Computed values

r2SCAN gives interstitial H paired with Ag substituting for Cu in Cu (Fm-3m) (108-site supercell, pair separation 3.12 Å, 3 common host neighbors, H coordinated by 6 Cu) a shortest H-Cu distance of 1.82 Å.